We ran PBEsol ΔSCF on HSE06 geometries on a Ga atom (bonded to 1 H at 1.54 Å and 3 N at 1.97 to 2.01 Å; bonded to the added H; 0.7 Å into the GaN from the interface) at an N vacancy with added 2 H (charge 0; spin moment 1 μB; 0.3 Å into the amorphous SiO2 from the interface) in a stack of SiO2 on GaN(1-100) (remark: atoms' shifts narrowly missed their lab check; one small model of the interface; the mean of any spin-split line; atoms move off their sites; a lower structure may be missing) and found that its core-level Ga 2p binding-energy shift (relative to the mean line inside the GaN without the defect) is -0.17 eV.

When a Ga atom (bonded to 3 O at 1.85 to 1.94 Å and 2 Zn at 2.74 to 2.79 Å; 1.6 Å from the defect's centre; 2.8 Å into the amorphous InGaZnO4 from the interface) at an O vacancy (charge 0; 2.2 Å into the amorphous InGaZnO4 from the interface) in a stack of amorphous SiO₂ on an amorphous InGaZnO₄ substrate is calculated with PBEsol ΔSCF on HSE06 geometries (remark: atoms' shifts narrowly missed their lab check; one small model of the interface), the core-level Ga 2p binding-energy shift (relative to the mean line inside the amorphous InGaZnO4 without the defect) is 0.02 eV, the initial-state part of the Ga 2p shift (relative to the mean line inside the amorphous InGaZnO4 without the defect) is 0.57 eV and the final-state (screening) part of the Ga 2p shift (relative to the mean line inside the amorphous InGaZnO4 without the defect) is -0.55 eV.

We ran r²SCAN ΔSCF on a Ga atom (neighbours O at 1.77, 1.83, 1.85 and 2.10 Å; nearest metal Ga at 2.79 Å; 2.94 Å from the defect) at an O vacancy (charge +2; the missing O was bonded to 3 Ga; nearest metals Ga at 2.3 Å, Ga at 2.3 Å, Ga at 2.9 Å, Zn at 3.0 Å and Ga at 3.0 Å) in amorphous In-Ga-Zn oxide (In:Ga:Zn = 1:4:1) (remark: not checked against measurements; a learned potential made the glass; includes a lasting rearrangement of the glass; without the cell's charged background, about 0.2 eV higher per unit of positive charge) and found that its core-level Ga 2p binding-energy shift (relative to its element's mean in the defect-free film) is 0.46 eV.

We ran HSE06 ΔSCF on r²SCAN geometries on a Ga atom (with a share of the trapped electrons; neighbours O at 1.87, 1.96 and 2.21 Å; nearest metal In at 2.68 Å; 1.25 Å from the defect) at an O vacancy (charge 0; the missing O was bonded to 1 In and 2 Ga; nearest metals Ga at 1.2 Å, In at 2.2 Å, Ga at 2.6 Å, Ga at 2.8 Å and Ga at 3.5 Å) in amorphous In-Ga oxide (In:Ga = 1:2) (remark: not checked against measurements; a learned potential made the glass) and found that its core-level Ga 2p binding-energy shift (relative to its element's mean in the defect-free film) is -0.54 eV.

We ran HSE06 ΔSCF on r²SCAN geometries on a Ga atom (neighbours O at 1.80, 1.89 and 1.92 Å; H at 1.59 and 2.01 Å; nearest metal Ga at 2.91 Å; 1.59 Å from the defect) at an O vacancy holding two H (charge 0; as two H on metals; the missing O was bonded to 2 In and 1 Ga; nearest metals Ga at 1.8 Å, In at 2.1 Å, In at 2.5 Å, Ga at 3.0 Å and Zn at 3.0 Å) in amorphous In-Ga-Zn-O (In:Ga:Zn = 2:3:1) (remark: not checked against measurements; a learned potential made the glass) and found that its core-level Ga 2p binding-energy shift (relative to its element's mean in the defect-free film) is 0.10 eV.

When the nearest metal to an H on metal at an O vacancy holding two H (charge +2) in amorphous indium-gallium oxide (2:1 In:Ga) is calculated with HSE06 ΔSCF on r²SCAN geometries (remark: not checked against measurements; a learned potential made the glass; without the cell's charged background, about 0.2 eV higher per unit of positive charge; some sites include a lasting rearrangement of the glass), the core-level Ga 2p binding-energy shift (relative to its element's mean in the defect-free film, mean over 5 sites where that is Ga) is 0.32 eV, the core-level Ga 2p binding-energy shift (relative to its element's mean in the defect-free film, lowest of 5 sites where that is Ga) is 0.01 eV and the core-level Ga 2p binding-energy shift (relative to its element's mean in the defect-free film, highest of 5 sites where that is Ga) is 0.64 eV.

When a Ga atom (neighbours O at 1.84, 1.87 and 1.87 Å; H at 1.56 Å; nearest metal Zn at 3.08 Å; 1.56 Å from the defect) at an O vacancy holding one H (charge +1; as H on metal; the missing O was bonded to 2 Ga and 1 Zn; nearest metals Ga at 1.8 Å, Zn at 2.1 Å, Ga at 2.7 Å, Ga at 3.6 Å and Ga at 3.6 Å) in amorphous gallium-zinc oxide (2:1 Ga:Zn) is calculated with r²SCAN ΔSCF (remark: not checked against measurements; a learned potential made the glass; without the cell's charged background, about 0.2 eV higher per unit of positive charge), the core-level Ga 2p binding-energy shift (relative to its element's mean in the defect-free film) is -0.16 eV.

We ran HSE06 ΔSCF on r²SCAN geometries on As-site Se complexed with As-site N in gallium arsenide (charge +1, atom: Ga with 1 N at 2.03 Å, 2 As at 2.48 Å and 1 Se at 2.65 Å, 2.0 Å from the defect) (remark: such values missed their lab check, which had only other elements; one k-point can split like atoms by about 0.3 eV) and found that its core-level Ga 2p binding-energy shift (relative to the perfect crystal) is 0.89 eV.

We ran LAK ΔSCF on r²SCAN geometries on a Ga atom (neighbours O at 1.80, 1.83, 1.84 and 1.88 Å; nearest metal Ga at 3.05 Å) in amorphous gallium-zinc oxide (1:2 Ga:Zn) (undefected host, quenched structure no. 3) (remark: not checked against measurements; a learned potential made the glass) and found that its core-level Ga 2p binding-energy shift (relative to its element's mean in the defect-free film) is 0.31 eV.

When the Ga self-interstitial complexed with Ga-site Ca in gallium nitride (charge 0, atom: Ga with 3 N at 1.90 to 2.17 Å and 5 Ga at 2.21 to 2.68 Å, part of the defect) is calculated with r²SCAN ΔSCF (remark: such values missed their lab check, which had only other elements), the core-level Ga 2p binding-energy shift (relative to the perfect crystal) is 0.00 eV, the initial-state part of the Ga 2p shift (relative to the perfect crystal) is 0.52 eV and the final-state (screening) part of the Ga 2p shift (relative to the perfect crystal) is -0.52 eV.

We ran LAK ΔSCF on r²SCAN geometries on a Ga atom (neighbours O at 1.81, 1.83, 1.89 and 1.91 Å; nearest metal Ga at 2.63 Å; 2.86 Å from the defect) at an O vacancy (charge +2; the missing O was bonded to 2 In, 1 Ga and 1 Zn; nearest metals Zn at 2.3 Å, In at 2.5 Å, In at 2.7 Å, Ga at 2.9 Å and In at 3.1 Å) in amorphous In-Ga-Zn-O (In:Ga:Zn = 3:1:1) (remark: not checked against measurements; a learned potential made the glass; without the cell's charged background, about 0.2 eV higher per unit of positive charge) and found that its core-level Ga 2p binding-energy shift (relative to its element's mean in the defect-free film) is 0.23 eV.

We ran r²SCAN ΔSCF on C on O's site next to S on O's site in beta-Ga2O3 (C2/m) (charge 0, on the O site with 3 Ga at 1.84 to 1.94 Å, atom: Ga with 5 O at 1.95 to 2.26 Å and 1 C at 1.98 Å, 2.0 Å from the defect) (remark: such values missed their lab check, which had only other elements) and found that its core-level Ga 2p binding-energy shift (relative to the same site in the perfect crystal) is -0.35 eV, its core-level Ga 2p binding-energy shift (relative to the mean over Ga's sites in the perfect crystal) is -0.40 eV, its initial-state part of the Ga 2p shift (relative to the same site in the perfect crystal) is -0.08 eV and its final-state (screening) part of the Ga 2p shift (relative to the same site in the perfect crystal) is -0.27 eV.

When a Ga atom (bonded to 3 N at 1.86 to 1.87 Å; 3.2 Å from the defect's centre; 1.4 Å into the GaN from the interface at the Ga face (0001) of GaN) at an O vacancy with added 2 H (charge +4; 1.7 Å into the amorphous Al2O3 from the interface at the Ga face (0001) of GaN) in a stack of Al₂O₃/GaN(0001) is calculated with PBEsol ΔSCF on HSE06 geometries (remark: atoms' shifts narrowly missed their lab check; one small model of the interface; the glass has partly ordered; includes a wider rearrangement of the stack; the passivant doesn't stay bonded at the defect), the core-level Ga 2p binding-energy shift (relative to the same atom without the defect) is 1.87 eV, the initial-state part of the Ga 2p shift (relative to the same atom without the defect) is 2.16 eV and the final-state (screening) part of the Ga 2p shift (relative to the same atom without the defect) is -0.29 eV.

We ran r²SCAN ΔSCF on a Ga atom (neighbours O at 1.84, 1.85 and 1.86 Å; H at 1.62 Å; nearest metal Zn at 3.00 Å; 1.62 Å from the defect) at an O vacancy holding two H (charge +2; as one H on metal and a hydroxyl; the missing O was bonded to 2 Ga and 1 Zn; nearest metals Ga at 1.7 Å, Zn at 2.1 Å, Ga at 2.9 Å, Ga at 3.1 Å and Zn at 3.3 Å) in amorphous In-Ga-Zn-O (In:Ga:Zn = 1:2:1) (remark: not checked against measurements; a learned potential made the glass; includes a lasting rearrangement of the glass; without the cell's charged background, about 0.2 eV higher per unit of positive charge) and found that its core-level Ga 2p binding-energy shift (relative to its element's mean in the defect-free film) is 0.04 eV.

We ran HSE06 ΔSCF on a Ga atom (bonded to 3 O at 1.79 to 1.83 Å and 1 F at 1.91 Å; bonded to the added F; 0.4 Å into the amorphous InGaZnO4 from the interface) at an O vacancy with added F (charge +1; 0.9 Å into the amorphous Al2O3 from the interface) in a stack of amorphous Al₂O₃ on an amorphous InGaZnO₄ substrate (remark: atoms' shifts narrowly missed their lab check; one small model of the interface; includes a wider rearrangement of the stack; atoms move off their sites) and found that its core-level Ga 2p binding-energy shift (relative to the same atom without the defect) is 0.57 eV.